First-principles data

Crystal	Symmetry	Theory	DOS within ~0.4 eV of E<sub>F</sub> [states/eV per atom]
Zr<sub>6</sub>RuTe<sub>2</sub>	P31m	r²SCAN+SOC	0.736